DFT results

| compound | case | functional | remark | result |
|---|---|---|---|---|
| Σ3 (111)[1-10] symmetric tilt CSL boundary in CsCl-type IrAl with Ir substituted by Sn | one solute per 0.62 nm² of boundary area | DFT-PBEsol | not checked against measurements; the fracture surfaces are metastable | Rice-Wang embrittlement energy per solute atom, signed negative for embrittlers and positive for cohesion enhancers, solute at its lowest-energy site on either fracture surface -2.98 eV |
| Pt solute at the Cu(111)∥BLG coincidence-lattice interface | 1 solute per 0.66 nm², 12:13 surface-cell coincidence, twist 16.1°, graphene strain -1.5% and -1.5% | r²SCAN+rVV10 | the same calculation in r2SCAN missed its lab check; an idealized interface, with no sites tried inside the graphene | Δ(2γ_int) per solute atom in the Rice-Wang model, solute on the Cu fracture surface (negative = embrittling) 0.06 eV; change in the Griffith work of interfacial separation due to the solute (solute on the Cu fracture surface) 0.01 J m⁻² |
| Cu on the Si site at the (111) twin boundary in MnP-type NiSi | one solute per 1.14 nm² of boundary area | DFT-r2SCAN | not checked against measurements; the cut leaves faces that lie above the crystal's plain ones | Rice-Wang change in work of separation per solute atom, solute left in its as-cleaved position (negative if embrittling) -0.14 eV; areal change in separation energy caused by the solute, with no solute rearrangement to other sites on the fracture surface -0.02 J m⁻²; solute segregation energy to the free surface of NiSi, substitutional bulk reference, no migration to another surface site after cleavage (negative favours segregation) -0.06 eV |
| Ti at the coincidence interface of Ir(111) with N-terminated TiN(111) | one solute atom per 1.02 nm², matched at 16:13 surface cells, rotated by 13.9°, TiN strained by 0.8% and 0.8% | RPBE | the same calculation in r2SCAN missed its lab check; an idealized interface, with no sites tried inside the TiN | Δ(2γ_int) per solute atom in the Rice-Wang model, solute on the Ir fracture surface (negative = embrittling) 0.38 eV |
| Sn segregant at the Ti-terminated Rh(111)/TiN(111) coincidence interface | one solute atom per 1.00 nm², with TiN strained -0.4% and -0.4% to fit a 16:13 surface-cell match at 13.9° rotation | DFT-r2SCAN | this method missed its lab check; an idealized interface, with no sites tried inside the TiN; the conductor would break within itself first | Δ(2γ_int) per solute atom in the Rice-Wang model, solute on the TiN fracture surface (negative = embrittling) -0.02 eV; ΔW_sep (solute on the TiN fracture surface) 0.00 J m⁻² |
| Cu solute at the Rh(111)∥BLG coincidence-lattice interface | 1 solute per 0.81 nm², 13:16 surface-cell coincidence, twist 13.9°, graphene strain -1.6% and -1.6% | r²SCAN+rVV10 | the same calculation in r2SCAN missed its lab check; an idealized interface, with no sites tried inside the graphene; the host has moments that may be an artifact | change in ideal cleavage energy per impurity atom with the impurity staying on graphene (Rice–Wang, negative if weakening) 3.53 eV; ΔW_sep (per unit area, solute on graphene fracture surface) 0.70 J m⁻² |
| Cu substituting for Al at the coincidence interface of Al3Sc(111) with N-terminated WC-type TaN(0001) | one solute atom per 0.87 nm², with TaN strained -1.6% and -1.6% to fit a 1:4 surface-cell match at 0° rotation | DFT-r2SCAN | this method missed its lab check; an idealized interface, with no sites tried inside the TaN; the conductor would break within itself first; the fracture surfaces are metastable | Δ(2γ_int) per solute atom in the Rice-Wang model, solute on the Al3Sc fracture surface (negative = embrittling) 0.39 eV; ΔW_sep (solute on the Al3Sc fracture surface) 0.07 J m⁻² |
| Cl substituting for Ir at the coincidence interface of IrAl(110) with O-terminated α-quartz SiO2(0001) | one solute atom per 1.27 nm², matched at 10:6 surface cells, rotated by 0°, SiO2 strained by 1.4% and -0.6% | DFT-PBEsol | the same calculation in r2SCAN missed its lab check; an idealized interface, with no sites tried inside the SiO2; the partner has distorted; the fracture surfaces are metastable; a lower, rearranged form isn't counted; the conductor would break within itself first; the bare oxygen-rich face may have a lower form | Δ(2γ_int) per solute atom in the Rice-Wang model, solute on the IrAl fracture surface (negative = embrittling) -2.15 eV |
| B interstitial at the coincidence-lattice interface between NiAl(110) and Ru(0001) | area per solute 0.93 nm², surface cell ratio 8:15, relative rotation 30°, residual Ru strain -0.2% / -2.2% | DFT-r2SCAN | this method missed its lab check; an idealized interface, with no sites tried inside the Ru; the conductor would break within itself first | Δ(2γ_int) per solute atom in the Rice-Wang model, solute on the Ru fracture surface (negative = embrittling) 0.14 eV; change in the Griffith work of interfacial separation due to the solute (solute on the Ru fracture surface) 0.02 J m⁻² |
| interstitial boron at the Σ3 symmetric tilt grain boundary with (112) boundary plane and [1-10] tilt axis in fluorite CoSi2 | one solute per 1.04 nm² of boundary area | DFT-PBEsol | not checked against measurements; it's nearly two separate defects in one place; the fracture surfaces are metastable | Rice-Wang embrittlement energy per solute atom, signed negative for embrittlers and positive for cohesion enhancers, solute at its lowest-energy site on either fracture surface -1.06 eV |
| Mo (bcc) sigma-5 (210)[001] symmetric tilt boundary containing Hf | one solute per 0.89 nm² of boundary area | DFT-r2SCAN | only its sign was checked against measurements | Rice-Wang change in work of separation per solute atom, solute left in its as-cleaved position (negative if embrittling) -0.16 eV; areal change in separation energy caused by the solute, with no solute rearrangement to other sites on the fracture surface -0.03 J m⁻² |
| Mn at the coincidence interface of Ir(111) with Si-terminated 3C-SiC(111) | one solute atom per 0.77 nm², matched at 4:3 surface cells, rotated by 30°, SiC strained by 1.9% and 1.9% | DFT-r2SCAN | this method missed its lab check; an idealized interface, with no sites tried inside the SiC; the conductor would break within itself first; includes a transfer of charge that parted faces wouldn't have | Δ(2γ_int) per solute atom in the Rice-Wang model, solute on the SiC fracture surface (negative = embrittling) 1.25 eV; ΔW_sep (solute on the SiC fracture surface) 0.26 J m⁻² |